First-principles data

mTASK predicts that a Cd3Se2Te(010) slab (Cc) (3.8 Å slab) has an EA of 2.6 eV. r²SCAN+rVV10+SOC gives a 2D sheet of WSnS4 (Pmmn) (4 layers thick) an E_vac − EF of 6.1 eV. r²SCAN+rVV10 gives Mg4IrZn (I4/m) an electronic DOS in a window of about ±0.4 eV centered on the Fermi energy of 0.402 states/eV per atom. r²SCAN+D4 gives an AgInS2(100) slab (Pmn21) (6.2 Å slab) an ionization potential (IP) of 5.9 eV. DFT-HSE06 predicts that a neutral Ta vacancy in Ta2Mo2C3 (P-1) (28-atom cell) has an electronic DOS in a window of about ±0.4 eV centered on the Fermi energy of 0.279 states/eV per atom. DFT-PBEsol gives Mg3HgTe3Se (R3m) (remark: doubtful) a static dielectric constant κ of 11. DFT-r2SCAN predicts that the (001) surface of TiTa2Ge6 (C222) (20.2 Å film) has a ⟨dNN⟩ of 2.618 angstrom, a z_max − z_min of the slab's atomic positions of 18.39 angstrom and a minimum nearest-neighbour distance of 2.558 angstrom. DFT-HSE06 predicts that a TiSiC2(100) slab (P-4m2) (7.9 Å slab) has an EA of 3.6 eV. DFT-PBEsol predicts that Ba2GeO4 (Ama2) has an E_form of -2.5 eV/atom. DFT-r2SCAN gives a neutral N vacancy (site 2 of 2) in In4N2PAs (P3m1) (32-atom cell) an average displacement of first-nearest-neighbor atoms away from the defect site of -0.061 angstrom and a maximum host-atom displacement Δr_max of 0.536 angstrom. LDA+U gives substitutional Sb on the Ni site (SbNi) in HNiOCl (Cm) (1/9 substitution) a net spin magnetic moment per cell of 15 μ_B and a max. atomic spin moment ms of 1.677 μ_B. DFT-r2SCAN predicts that FePd6Zn5 (C2/m) has an electronic DOS in a window of about ±0.4 eV centered on the Fermi energy of 0.347 states/eV per atom, a spin polarization near EF of -33.42 % and a max. atomic spin moment ms of 3.392 μ_B.